First-principles data

formula  space group  theory  remark  result
SrScAlTeSe3  Aem2, orthorhombic  r²SCAN  -  hole mass (harmonic mean over directions) 0.674 m_e
Ra3Sr2CaSe3Te3  Cm, monoclinic  r²SCAN  -  hole mass (harmonic mean over directions) 0.495 m_e; highest zone-centre vibration of the computed cell 156.8 cm⁻¹; energy of mixing from RaSrSeTe and RaCaSeTe in the R3m structure 3.650 meV/atom
LiCd2AlSe4  I-4, tetragonal  r2SCAN+D4  -  hole mass (harmonic mean over directions) 0.472 m_e
CsLiTeBr5Cl  P1, triclinic  TASK  doubtful  hole mass (harmonic mean over directions) 9.064 m_e
Sc6GaN7  R-3, rhombohedral  PBEsol  -  hole mass (harmonic mean over directions) 0.388 m_e; shear modulus (Hill average) 146.8 GPa; Young's modulus (Hill average) 357.8 GPa; elastic constant C11 418.1 GPa; elastic constant C12 114.8 GPa
SnSi4C5  I-4m2, tetragonal  PBEsol  doubtful  hole mass (harmonic mean over directions) 0.525 m_e
CdZn6Se7  R3m, rhombohedral  r²SCAN  -  hole mass (harmonic mean over directions) 0.442 m_e
NaCdP  P4/nmm, tetragonal  AK13  -  hole mass (harmonic mean over directions) 0.603 m_e
Sn3TeSe5  R3, rhombohedral  r2SCAN+D3(BJ)  -  hole mass (harmonic mean over directions) 0.730 m_e
Ca3S2Se  Immm, orthorhombic  PBEsol  -  hole mass (harmonic mean over directions) 0.468 m_e; shear modulus (Hill average) 39.15 GPa; Young's modulus (Hill average) 95.88 GPa; Poisson's ratio (Hill average) 0.225; longitudinal speed of sound in a polycrystal 5.946 km/s
CsRbInGaO4  I-4, tetragonal  AM05  -  hole mass (harmonic mean over directions) 2.185 m_e
SrCaHf2O6  Pmc21  r²SCAN  doubtful: two programs disagree under PBEsol  hole mass (harmonic mean over directions) 0.954 m_e
AgBi2PO6  P2/m, monoclinic  r²SCAN  doubtful  hole mass (harmonic mean over directions) 1.609 m_e
Ba2La2AgAuSe2Te4  Amm2, orthorhombic  PBEsol  -  hole mass (harmonic mean over directions) 0.317 m_e; shear modulus (Hill average) 24.21 GPa; Young's modulus (Hill average) 61.21 GPa; Poisson's ratio (Hill average) 0.264; longitudinal speed of sound in a polycrystal 3.305 km/s
VNO2F6  Cmmm  rVV10  doubtful  hole mass (harmonic mean over directions) 5.614 m_e
Ga2Al2P3Sb  Amm2, orthorhombic  MVS  -  hole mass (harmonic mean over directions) 0.257 m_e
Be4Si3CN8  C2, monoclinic  mBJ  -  hole mass (harmonic mean over directions) 1.264 m_e
Y2Cl2I3Br  P1, triclinic  rVV10  -  hole mass (harmonic mean over directions) 1.089 m_e; shear modulus (Hill average) 4.97 GPa; Young's modulus (Hill average) 13.02 GPa; Poisson's ratio (Hill average) 0.309
BeZn2CdSeTe3  Pm  r²SCAN  -  hole mass (harmonic mean over directions) 0.282 m_e; highest zone-centre vibration of the computed cell 458.2 cm⁻¹; energy of mixing from BeZn3SeTe3 and BeCd3SeTe3 in the Amm2 structure 15.56 meV/atom
KBeP  P-6m2, hexagonal  PBEsol  doubtful  hole mass (harmonic mean over directions) 0.448 m_e
Mg2VO3  C2/m, monoclinic  HSE12  doubtful  hole mass (harmonic mean over directions) 2.695 m_e
Ag2AcLaSe4  P2/m, monoclinic  HSE06  doubtful  hole mass (harmonic mean over directions) 0.446 m_e
LiTiRuBi  F-43m, cubic  PBEsol  -  hole mass (harmonic mean over directions) 0.763 m_e; shear modulus (Hill average) 46.30 GPa; Young's modulus (Hill average) 124.6 GPa; elastic constant C11 182.0 GPa; elastic constant C12 111.5 GPa
Ca4As2ClBr  P2/m, monoclinic  r²SCAN  -  hole mass (harmonic mean over directions) 0.664 m_e